DFT results

crystal, space group, functional, heat of formation [eV atom⁻¹]
HgHfO3, R-3c, HSE06, -2.22
ScMg17Ge9, I-4m2, r²SCAN, -0.36
Li2ZnGeSe2S2, Pmn21, r2SCAN+rVV10, -0.96
Ac3Cu4Ge4, Immm, r²SCAN, -0.53
Ac2Si2S7, P21/c, r²SCAN, -1.62
VGa2Al, I-4m2, r2SCAN+rVV10, -0.28
Li2Sn3O7, P-1, r2SCAN+rVV10, -1.94
NeSF6, Cmcm, r2SCAN+rVV10, -1.72